Calculated properties

Compound & Case & Functional & Remark & Formation energy with CH4(g) and H2(g) as reference states [eV] \\
\hline
flake-C10 adsorbed on Ru(0001) & flake-C10: two fused rings of six bare carbon atoms & rev-vdW-DF2 & this method missed its lab check & 16.24 \\